Simulation summary

formula & system & method & remark & result \\
\hline
Br2_ad → 2 Br_ad step on the Si-terminated (112) slab of tetragonal WSi2 & - & RPBE//rev-vdW-DF2 & no saddle, as the path falls straight to the products; a reactant or product has no intact minimum & energy of the highest point on the proposed path relative to the gas-phase reactant -1.78 eV \\
TiN (100), bare & full inhibitor layer of aniline (bound by aniline → C6H6N* + ½ H2), 1.78 nm² cell, 4.5 molecules per nm² & RPBE//r²SCAN+rVV10 & r2SCAN+rVV10 missed its lab check on layers' densities and losses; its electronic state is in doubt & mean reaction energy per molecule 0.24 eV; reaction energy for returning the most weakly bound molecule to the layer 0.23 eV \\
N_O in low-density a-InGaZnO4 (5.24 g/cm³) & at an O site originally bonded to Ga at 1.91 Å, Zn at 1.95 Å, In at 2.17 Å & HISS & a learned potential made the glass; not checked against measurements, and a related check on crystals missed; a single hole may be bound too weakly; one site in one model & correlation energy U 1.03 eV \\
gaseous AlH2(OMe) & name: dihydrido(methoxo)aluminium & binary-encounter-Bethe (BEB) theory on Hartree-Fock orbitals with an ωB97M-V threshold & not checked against measurements & ionization rate constant K_iz for Maxwellian electrons at T_e = 2 eV 1.6e-16 m³/s; ionization rate constant K_iz for Maxwellian electrons at T_e = 3 eV 1.4e-15 m³/s; ionization rate constant K_iz for Maxwellian electrons at T_e = 5 eV 1e-14 m³/s; ionization rate constant K_iz for Maxwellian electrons at T_e = 10 eV 5.4e-14 m³/s \\
hydrogen-terminated germanium (110) with one Ge-H bond per top-layer atom & etch step (*Ge)(*GeH)2GeH + NH3(g) → (*Ge)(*GeH)GeH(NH2) + *GeH2 (NH3 breaking the Ge-Ge chain bond), 1.36 nm² cell & transition-state theory on r²SCAN+rVV10 & this method missed its lab check on barriers & log10 reaction rate (s⁻¹ per free site, from gas, 1 Torr, 25 °C) -25.6; log10 reaction rate (s⁻¹ per free site, from gas, 1 Torr, 250 °C) -13.6; log10 reaction rate (s⁻¹ per free site, from gas, 1 Torr, 600 °C) -7.1; log10 of the forward rate constant (s⁻¹) at 25 °C, starting from the adsorbed reactant -19.2 \\
the gas-phase dissociative ionization e⁻ + SbH2(NHMe) → SbH2 + NHMe⁺ (rearranged) + 2 e⁻ & - & B2GP-PLYP-D3(BJ)//ωB97X-D3(BJ) & not checked against measurements & 0 K thermochemical limit for the reaction 8.25 eV \\
wurtzite AlN co-doped with Li (8.33% of cation sites) and Hf (16.7% of cation sites) & stress-free, one quasi-random Al36Hf8Li4N48 cell, single domain & r2SCAN & the same calculation in r2SCAN+rVV10 missed its lab check & piezoelectric modulus d33 15.0 pm/V; piezoelectric modulus d31 -5.4 pm/V; piezoelectric modulus d15 -3.6 pm/V; effective piezoelectric coefficient d33,f of a clamped film along c 9.69 pm/V \\
L12 Ag3Mg & averaged over orientations, single crystal with fully diffuse surfaces & RPBE + a Boltzmann size-effect model & not checked against measurements; its bulk resistivity comes from a calculation that missed its lab check & film resistivity ρ at t = 5 nm, T = 295 K 11.0 micro-ohm cm; film resistivity ρ at t = 10 nm, T = 295 K 7.42 micro-ohm cm; film resistivity ρ at t = 20 nm, T = 295 K 5.41 micro-ohm cm; film resistivity ρ at t = 50 nm, T = 295 K 4.09 micro-ohm cm \\
amorphous SiO2 with 4.1 OH/nm² & reaction O-H* + SiH2(NEt2)2 → O-SiH2(NEt2)* + HNEt2 (SiH2(NEt2)2 = bis(diethylamino)silane), 1.45 nm² cell, gas at 10 Pa & transition-state theory on r²SCAN+rVV10 & this method missed its lab check on sticking probabilities; one patch of a glass that a learned potential made; the reference surface relaxed to a lower form; the slab has a lower form & log10(net TOF / s⁻¹) at 150 °C, without competing reactions 4.0; log10(net TOF / s⁻¹) at 250 °C, without competing reactions 2.7; log10(net TOF / s⁻¹) at 350 °C, without competing reactions 1.6; log10(net TOF / s⁻¹) at 450 °C, without competing reactions 0.9 \\
β-Ga2O3 (C2/m) with Sn on 4.17% of the Ga sites (1.6×10²¹ cm⁻³) & periodic array of neutral dopants, site beside 6 O, at the undoped r2SCAN lattice, site symmetry m, no spin-orbit coupling & r2SCAN & the same calculation in HSE06 missed its lab check & optical mass for E ∥ a in the rigid-band model of the undoped crystal at matched electron density 0.501 mₑ; conductivity effective mass along b for the undoped host with rigid bands filled to the same electron concentration 0.479 mₑ; optical effective mass perpendicular to the ab plane of the undoped host in the rigid-band approximation at the same electron concentration 0.475 mₑ \\
gaseous B2H6 & name: diborane & CCSD(T)//ωB97X-D3(BJ) & - & vertical ionization potential 12.24 eV; first adiabatic ionization energy 11.27 eV \\
interstitial H in amorphous Ga-Zn-O with an Ga/Zn atomic ratio of 2/1 & 168-atom sample no. 2, Fermi level at the conduction band minimum, against ½H2 & DD-PBE0 & a learned potential made the glass; not checked against measurements; includes a lasting rearrangement of the glass & formation energy of a hydroxyl with two nearby trapped electrons at the most stable site in charge state -1 -1.11 eV \\